beta-Si3N4, O–O complex (O_i–O_i), charge -1, C1 symmetry, atom: the defect's O with the longer distance to its nearest Si, with 2 Si as neighbours by r2SCAN -> largest eigenvalue of the on-site force-constant matrix (all other atoms held fixed) 46.1 eV/Å², middle eigenvalue of the on-site force-constant matrix with all other atoms held fixed 19.0 eV/Å², smallest eigenvalue of the on-site force-constant matrix with all other atoms held fixed 10.9 eV/Å²
4H-SiC in P63mc, B on Si's site next to F on C's site, 4H polytype, charge +2, Cs symmetry, atom: the defect's B, with 3 C as neighbours by r2SCAN -> largest eigenvalue of the on-site force-constant matrix (all other atoms held fixed) 23.5 eV/Å², middle eigenvalue of the on-site force-constant matrix with all other atoms held fixed 22.7 eV/Å², smallest eigenvalue of the on-site force-constant matrix with all other atoms held fixed 16.5 eV/Å²
diamond cubic Si in Fd-3m, cubic, substitutional Be atom (Be_Si), charge -2, Td symmetry, atom: the defect's Be, with 4 Si as neighbours by r2SCAN -> largest eigenvalue of the on-site force-constant matrix (all other atoms held fixed) 9.72 eV/Å², middle eigenvalue of the on-site force-constant matrix with all other atoms held fixed 9.71 eV/Å², smallest eigenvalue of the on-site force-constant matrix with all other atoms held fixed 9.34 eV/Å²
monoclinic HfO2, O–Sn complex (O_i–Sn_Hf), charge 0, at a 3-fold site of O, C1 symmetry, atom: the defect's O, with 1 O and 3 Hf as neighbours by r2SCAN -> largest eigenvalue of the on-site force-constant matrix (all other atoms held fixed) 26.9 eV/Å², middle eigenvalue of the on-site force-constant matrix with all other atoms held fixed 10.7 eV/Å², smallest eigenvalue of the on-site force-constant matrix with all other atoms held fixed 4.65 eV/Å²
alpha-quartz SiO2 in P3221, C on Si's site next to Hf on Si's site, charge +1, C1 symmetry, atom: the defect's C, with 3 O as neighbours by r2SCAN -> largest eigenvalue of the on-site force-constant matrix (all other atoms held fixed) 81.1 eV/Å², middle eigenvalue of the on-site force-constant matrix with all other atoms held fixed 70.3 eV/Å², smallest eigenvalue of the on-site force-constant matrix with all other atoms held fixed 23.1 eV/Å²
zinc-blende GaAs in F-43m, cubic, Si–S complex (Si_As–S_As), charge 0, Cs symmetry, atom: the defect's Si, with 4 Ga as neighbours by r2SCAN -> largest eigenvalue of the on-site force-constant matrix (all other atoms held fixed) 13.4 eV/Å², middle eigenvalue of the on-site force-constant matrix with all other atoms held fixed 13.4 eV/Å², smallest eigenvalue of the on-site force-constant matrix with all other atoms held fixed 12.1 eV/Å²
beta-Ga2O3 in C2/m, Be on Ga's site next to Zn on Ga's site, charge -1, at a 4-fold site of Ga and a 6-fold site of Ga, C1 symmetry, atom: the defect's Be, with 4 O as neighbours by r2SCAN -> largest eigenvalue of the on-site force-constant matrix (all other atoms held fixed) 15.8 eV/Å², middle eigenvalue of the on-site force-constant matrix with all other atoms held fixed 11.7 eV/Å², smallest eigenvalue of the on-site force-constant matrix with all other atoms held fixed 7.06 eV/Å²
monoclinic InGaZnO4 in P2/m, monoclinic, O–Sn complex (O_i–Sn_In), Ga and Zn ordered in rows, charge +1, C1 symmetry, atom: the defect's O, with 1 O, 1 Ga and 1 In as neighbours by r2SCAN (remark: the structure may be metastable in r2SCAN) -> largest eigenvalue of the on-site force-constant matrix (all other atoms held fixed) 30.7 eV/Å², middle eigenvalue of the on-site force-constant matrix with all other atoms held fixed 20.2 eV/Å², smallest eigenvalue of the on-site force-constant matrix with all other atoms held fixed 2.30 eV/Å²
corundum (Al2O3), O–C complex (O_i–C_Al), charge -3, C1 symmetry, atom: the defect's O, with 1 C and 2 Al as neighbours by r2SCAN -> largest eigenvalue of the on-site force-constant matrix (all other atoms held fixed) 74.4 eV/Å², middle eigenvalue of the on-site force-constant matrix with all other atoms held fixed 26.6 eV/Å², smallest eigenvalue of the on-site force-constant matrix with all other atoms held fixed 12.6 eV/Å²